formula & symmetry & system & method & remark & result \\
\hline
decomposition of adsorbed CCC to adsorbed C2 and adsorbed atomic carbon on Ni/Si-terminated NiSi(111) & - & - & harmonic transition-state theory on rev-vdW-DF2 & this method missed its lab check on barriers; a much lower path may exist & lg(k$_{fwd}$/s⁻¹) at 200 °C -8.4; lg(k$_{fwd}$/s⁻¹) at 300 °C -4.6; lg(k$_{fwd}$/s⁻¹) at 400 °C -1.9 \\
Si(100)-(2×1):H with one H on each dimer atom & - & etch step (*Si)2(*SiH)SiF + HF(g) + H2O(g) → (*Si)(*SiH)SiF2 + *SiH + H2O(g) (HF breaking the Si-Si back bond, with H2O as the proton's relay), A = 1.18 nm² per surface cell & ωB97M-V//r2SCAN+rVV10 & not checked against measurements & total adsorption energy of both molecules before reaction, negative if bound -0.86 eV; energy change of reaction, separated reactants to products after desorption -0.89 eV; reaction energy to the adsorbed products, referenced to the separated reactants, excluding desorption -1.28 eV; E$_{des}$(product) 0.39 eV \\
InGaZnO4 & P2/m & Co on Ga's site, with its cations ordered, net spin 4 μB at charge 0 and 3 μB at charge -1 & HISS + one-dimensional multiphonon theory with HSE06 coupling & other routes probably dominate; such values missed their lab check badly, and real capture can be far faster & electron capture cross-section σ$_n$ at 300 K via direct multiphonon emission, defect charge q = 0 before capture 3.7e-19 cm²; direct nonradiative multiphonon hole capture cross section at T = 300 K, initial charge state -1 9.5e-18 cm² \\
fluorine interstitial defect in a-In-Zn-O, In/Zn = 2/1 & - & charge: -1, species: fluoride, F neighbors: Zn 2.01 Å, In 2.24 Å & DFT-r2SCAN & a learned potential made the glass & harmonic frequency of the defect's highest localized mode with the host clamped 351 cm-1; Bader charge of that F -0.81 e \\
TiSi$_2$ (titanium disilicide) & Cmcm, #63 & point defect W$_{Si}$, 4c Si position, closest atom Si at 2.38 Å & DFT-r2SCAN & - & relaxation volume V$_{rel}$ calculated with a supercell of 216 lattice sites 6.9 Å3; distance from the point-defect atom to the closest silicon atom 2.56 Å; distance of the W defect atom from the centre of its site 0.53 Å; Bader charge of the W defect atom -0.23 e \\
Pca2_1 ZrO$_2$ (011) slab in vacuum (5 cation layers) & - & bulk polarization along c, pristine surfaces & r2SCAN+rVV10 & not checked against measurements; it may have no barrier to the lower form; only metastable; the k-mesh can miss a band edge & ionization energy at the positive polar face 4.88 eV; ionization potential (IP) of the negative polar face 6.19 eV; electron affinity (EA) on the face with positive polarisation charge 1.85 eV; E$_{vac}$ − E$_{CBM}$ at the negative polar face 3.17 eV; calculated VBM–CBM gap (counting any surface states) 3.03 eV \\
hydrolysis of the Si-Si bond in Si(SiH$_3$)$_2$(OH)-SiH$_3$ (a cluster model of silicon) in aqueous solution & - & 1 further explicit water, in pure water, direct path with no adduct & PBE0-D3(BJ)/SMD//B3LYP-D4 & this method missed its lab check & Gibbs free energy barrier at 25 °C (largest rise from the reactants or any preceding minimum) 129.6 kJ/mol; log10 of the pseudo-first-order Eyring rate constant per bond in s⁻¹ at 25 °C in pure water -9.9 \\
bare Cu(111) & - & ordered monolayer of the phosphonic acid C4H11O3P (R-PO(OH)2 → RPO3H* + ½ H2, R = butyl), 5.21 molecules per nm², 2 per cell & rev-vdW-DF2 & - & tail gauche bond count 0 per cell; mean number of surface anchoring bonds 2.5 per molecule; average O–Cu bond length (molecule–surface) 2.08 Å \\
Mo(110) with 0.9 O per nm² on its terrace & - & etch step *Mo + *O → MoO(g) (the Mo is an adatom, and takes O from the terrace), 1.12 nm² cell & rev-vdW-DF2//r2SCAN+rVV10 & not checked against measurements; a higher saddle may lie on the way & forward activation energy 0.89 eV; transition-state energy relative to the adsorbed products 0.46 eV \\
Ca + Re system (two neutral atoms in free space) & - & state: lowest found, energy reference: free atoms & scalar-relativistic Hartree-Fock & not checked against measurements & E$_{int}$ at R = 0.7 Å 641.4 eV; E$_{int}$ at R = 0.8 Å 382.4 eV; E$_{int}$ at R = 0.9 Å 234.0 eV \\
TiN(100) (clean surface) & - & reaction Ru(EtCp)(dmpd) → Ru(dmpd)* + EtCp* (Ru(EtCp)(dmpd) = (2,4-dimethylpentadienyl)(ethylcyclopentadienyl)ruthenium) at a full inhibitor layer of trimethoxy(propyl)silane (bound by Si(nPr)(OMe)3 → SiC5H13O2* + CH3O*; 1.7 per nm²), slab cell with a surface area of 1.78 nm² & r2SCAN+rVV10 & not checked against measurements; from a constrained structure, not a true saddle & apparent barrier (transition state vs. separated reactants) 2.61 eV; E$_{TS}$(inhibited) − E$_{TS}$(uninhibited), each at its best site 2.34 eV \\
*NH$_2$ → *NH + *H over Rh(211) & - & - & RPBE//rev-vdW-DF2 & - & energy barrier for the surface reaction from the adsorbed initial state 1.44 eV \\
Cd single atom + 21.8° 5/7 tilt GB (B-B bonds) in free-standing h-BN monolayer & - & - & rev-vdW-DF2 on r2SCAN+rVV10 geometries & not checked against measurements & top-to-bottom penetration barrier (E$_b$) from the as-landed adsorbed state 7.52 eV; crossing barrier from the lower face to the upper face, with the landed adatom as initial state 7.53 eV \\
RuAl & Pm-3m & Cu on Ru's site at the antiphase boundary on (112), with a shift of 1/2[11-1], after sliding sideways from the ideal structure & PBEsol on r2SCAN geometries & not checked against measurements & segregation energy at the site closest to the fault plane (negative = bound) 0.106 eV \\
beta-trisilicon tetranitride & P6$_3$/m, #176 & point defect B$_{Si}$, -1 charge state, 1 × 10²⁰ defects per cm³, excluding scattering by free carriers, isotropic average & HSE06 (partly with r2SCAN force constants) + T-matrix and Boltzmann transport & the same calculation in r2SCAN missed its lab check on dopants that give free carriers; this method makes the pure crystal's conductivity far too high & LTC at 300 K with the defect modelled solely by its mass difference ΔM 181 W/m·K \\
gaseous CF3COF & - & name: trifluoroacetyl fluoride & binary-encounter-Bethe (BEB) theory on Hartree-Fock orbitals with an ωB97M-V threshold & not checked against measurements & total electron-impact ionization cross section Q$_{ion}$(200 eV) 6.94 Å²; total electron-impact ionization cross section Q$_{ion}$(500 eV) 4.70 Å²; total electron-impact ionization cross section Q$_{ion}$(1000 eV) 3.02 Å² \\